α-cristobalite SiO$_2$(101) slab terminated by 4.9 single Si–OH groups per nm² of surface, etch step (*O)3Hf(OH) + HCl(g) → (*O)3HfCl + H2O(g) (HCl replacing OH; Hf in place of the reacting Si atom), computational cell spanning 1.63 nm² in the surface plane by r2SCAN+rVV10 (remark: a lower adsorbed state, with the proton already passed, may exist) => zero-point correction to the adsorption energy before reaction 0.04 eV
4H-SiC(0001), with one OH on each top Si atom, etch step (*C)3Si(OH) + H2O(g) → (*C)2Si(OH)2 + *CH (H2O breaking the Si-C back bond), 0.98 nm² cell by r2SCAN+rVV10 (remark: on the hexagonally stacked one of this polytype's two terraces) => zero-point correction to the adsorption energy before reaction 0.1 eV, zero-point correction to the reaction energy (from the separated reactants to the product) 0.11 eV